{"compound": "AlAu4", "space_group": "I4/m", "system": "Va_{Al}⁰ center, 25-atom cell, Au-rich", "method": "WC", "remark": "doubtful: it includes the strain energy of another functional's geometry", "formation energy [eV]": 0.6}
{"compound": "Nb5TiC3", "space_group": "R3", "system": "Va_{Nb}⁰ center (site 3 of 3), 36-atom cell, from the pure elements", "method": "SOGGA", "remark": "doubtful: it includes the strain energy of another functional's geometry", "formation energy [eV]": 5.4}
{"compound": "SnSi7C2", "space_group": "Cm", "system": "Li_{i}⁰ center, 30-atom cell", "method": "PBEsol", "density of states within about 0.4 eV of the Fermi level [states/eV per atom]": 0.125}
{"compound": "Al3Ag2", "space_group": "R-3m", "system": "(10-11) surface plane, 7.6 Å film", "method": "HSE06", "calculated band gap [eV]": 0.0}
{"compound": "Al3In3As2Sb4", "space_group": "Cm", "method": "r²SCAN+SOC", "formation energy [eV/atom]": -0.3}
{"compound": "ZnCuHf4", "space_group": "P4/mcc", "method": "PET-OMat-S (machine-learned potential)", "volume [Å³/atom]": 19}
{"compound": "PtLaAs", "space_group": "P63/mmc", "system": "P_{As} center, 1 in 12", "method": "SOGGA", "density of states within about 0.4 eV of the Fermi level [states/eV per atom]": 0.367}
{"compound": "PbSnFeLiO6", "space_group": "R3", "method": "HSE06", "remark": "doubtful: the run may have ended in a false, metastable or unconverged electronic or spin state", "net magnetic moment [μB/atom]": 0.1}
{"compound": "GeSi5", "space_group": "P2", "method": "r2SCAN", "lattice constant a [Å]": 5.477, "lattice constant b [Å]": 5.477, "lattice constant c [Å]": 8.659}
{"compound": "FeCr2", "space_group": "Fmmm", "system": "(001) surface plane, 11.9 Å film", "method": "r2SCAN", "distance between the film's outermost nuclei [Å]": 10.05}
{"compound": "Nb2Sr3O7", "space_group": "I4/mmm", "system": "Va_{Nb}⁰ center, 24-atom cell, from the pure elements", "method": "MACE-MPA-0 (machine-learned potential)", "formation energy [eV]": 4.8}
{"compound": "AuCo2Si4", "space_group": "R-3m", "system": "As_{Si} center (10-fold site), 1 in 16", "method": "PET-OMat-S (machine-learned potential)", "substitution energy [eV]": 0.8}